## barium metasilicate [R3̄m], (0001) in-plane biaxial strain of -1.5%
HSE results
computed E_g: 5.8 eV

## K2Sn4SeS7 [P1], +2% biaxial strain in the (010) plane
r²SCAN results
average electron effective mass: 0.76 m_e

## CsMoSeO₆ [P312], constrained to the CsMoTeO₆ lattice
r²SCAN results
mean nearest-neighbour (NN) spacing: 2.061 Å
⟨d⟩ from the Se site to its 6 NNs: 1.919 Å

## Pb₆S₂SeTe₃ [Pmmm], biaxially strained by +1.5% in the (001) plane, cell otherwise fixed
GGA-PBEsol results
strain energy: 4.593 meV/atom
mean biaxial stress (tension positive): 1.533 GPa

## Sr₂Ca₂SiGe [Imma]
GGA-PBEsol results
mean atomic volume: 31 Å³ per atom

## Mo4AlGeC2 [P-6m2]
HSEsol results
mean atomic volume: 13 Å³ per atom

## Nb₅In₂Sn [I4/mmm]
OFR2 results
N(E) within ~0.2 eV of E_F: 0.481 states/eV per atom

## CdHg₃STe₃ [Amm2], (001) in-plane biaxial strain of +2%
MACE-MPA-0 (machine-learned potential) results
strain energy: 2.996 meV/atom
mean biaxial stress (tension positive): 0.694 GPa

## 1T-silicon ditelluride [P3̄m1], -2.4% [11̄00] uniaxial strain
r2SCAN+D3(BJ) results
lattice parameter a: 3.727 Å
length of lattice vector c: 6.759 Å
D_calc: 5.671 g/cm3
mean nearest-neighbour (NN) spacing: 2.692 Å
d_min(Si–first shell): 2.692 Å
maximum first-shell Si–neighbour separation r_max: 2.711 Å
experiment: unstrained SiTe2 (CdI2 type, P-3m1): density = 4.39 g/cm³ (pycnometry)

## In₄AlPAs₄ [Cm]
SevenNet-l3i5+D3(BJ) (machine-learned potential) results
formation energy per atom: -0.2 eV atom⁻¹

## Al₆Te₂Se₃S [P3m1], (0001) in-plane biaxial strain of +1%
HSE06+D3 results
lattice parameter a: 3.856 Å
length of lattice vector c: 25.27 Å
D_calc: 3.502 g/cm3
mean nearest-neighbour (NN) spacing: 2.500 Å
d_min(Te–first shell): 2.610 Å
maximum first-shell Te–neighbour separation r_max: 2.610 Å

## Ti₂N₂Te [P3̄m1]
MACE-MPA-0 (machine-learned potential) results
remark: without LO-TO splitting
highest optical phonon frequency at Γ: 459 cm⁻¹